First-principles data

ZrCp(NMe2)3 adsorbed on α-cristobalite SiO2(101) with 2.4 OSiMe3 and 2.4 OH per nm², molecularly adsorbed at 0.61 per nm²; RPBE-D3//r2SCAN+rVV10 (remark: not checked against measurements; distant slab atoms move, so it may depend on the cell's size; one of several forms of this termination); adsorption energy (negative if bound): -0.73 eV
adsorbed BCl₃ on Si(111):H with every surface Si site bearing one H, molecularly adsorbed at 0.87 per nm²; HSE06-D3//r2SCAN+rVV10 (remark: not checked against measurements); adsorption energy (negative if bound): -0.35 eV